A Zr atom (in C9H17N2Zr; bonded to 2 N and 5 C, and to F of the surface) of reacted ZrCp(NMe2)3 (split into C9H17FN2Zr (with F from the slab, with no bond to the surface) and C2H6N (on Si)) on α-cristobalite SiO2(101) at a surface fluorine coverage of 4.9 nm⁻² (adsorbate coverage of 0.61 per nm²) was studied in HSE06 ΔSCF on r2SCAN+rVV10 geometries (remark: its lab check passed, but had no case like this; its calibration, in a metal, may not carry over; other products may be lower; less sure for a transition metal in a compound), where its core-level Zr 3d5/2 binding energy (from the vacuum level of the adsorbate-free surface, calibrated to one measured line) equals 186.40 eV.
A surface Zr atom (bonded to 6 O and H; 1.3 Å below the adsorbate-free surface's top heavy atom) beside intact adsorbed trisilylamine on clean monoclinic ZrO2(-111) surface (adsorbate coverage of 0.75 per nm²) was studied in HSE06 ΔSCF on r2SCAN+rVV10 geometries (remark: its lab check passed, but had no case like this; its calibration, in a metal, may not carry over; at best metastable, as a reacted form is lower; less sure for a transition metal in a compound), where its core-level Zr 3d5/2 binding energy (from the vacuum level of the adsorbate-free surface, calibrated to one measured line) equals 186.72 eV.
A Zr atom (bonded to 4 O, and to 3 O of the surface) of intact adsorbed Zr(OMe)4 on hydroxylated α-Al2O3 (0001) facet with bridge-bonded OH at a surface concentration of 15.3/nm² (adsorbate coverage of 0.73 per nm²) was studied in HSE06 ΔSCF on r2SCAN+rVV10 geometries (remark: its lab check passed, but had no case like this; its calibration, in a metal, may not carry over; less sure for a transition metal in a compound), where its core-level Zr 3d5/2 binding energy (from the vacuum level of the adsorbate-free surface, calibrated to one measured line) equals 185.55 eV.